## PbGe (space group P63mc, no. 186), ε_biax = +0.75% in the (11-20) plane
PET-OMAD-S (machine-learned potential) results
average volume per atom: 32.0 Å³/atom

## PbSnSSe (space group P4/mmm)
GGA-PBEsol results
average volume per atom: 26.1 Å³/atom

## GeSiN2O (space group Cm, no. 8), ε_biax = -1.5% in the (001) plane
MACE-MPA-0 (machine-learned potential) results
average volume per atom: 12.8 Å³/atom

## Li3PS4 (space group I-42m)
GGA-PBEsol results
remark: without LO-TO splitting
maximum zone-center phonon frequency (no LO-TO splitting): 529 cm-1

## ReO3-type AlF3, ε_biax = +1% in the (001) plane
DFT-LDA results
remark: doubtful
mh* (harmonic average over directions): 2.204 m_0

## SiC (space group P3m1, no. 156), at p = 1 GPa
GFN1-xTB (tight binding) results
remark: doubtful: it relaxed to a cell whose proportions differ from the given one's by over 8%
theoretical Eg: 0.00 eV
measured: SiC (3C) at ambient pressure: band gap = 2.3 eV (indirect; same value listed for 0 K and room temperature)

## NbSiC2 (space group P63mc, no. 186), under uniaxial strain of -0.8% in the [11-20] direction
GGA-PBE results
⟨ε⊥⟩: 0.194 %

## Mg3Ca3N4 (space group P2/m, no. 10)
GGA-PBE results
a: 5.746 Å
b: 3.781 Å
unit-cell edge length c: 7.480 Å
D_calc: 2.560 g/cm3
average nearest-neighbor distance: 2.141 Å
conventional unit-cell parameter β: 96.03 degrees